DFT results

the reaction N2O* → N2* + O* on Ru(0001) precovered with 1.3 PhEt per nm², 1.59 nm² cell, PhEt: ethylbenzene by optB88-vdW//rev-vdW-DF2 (remark: not checked against measurements) => ΔE<sub>rxn</sub> (species adsorbed separately) -2.75 eV
CH<sub>4</sub>/H-diamond(111) adsorption system (one H per top C atom), molecular adsorption, coverage 1.14 nm⁻² by RPBE-D3//r2SCAN+rVV10 (remark: not checked against measurements) => energy of adsorption, negative when adsorption is favorable -0.12 eV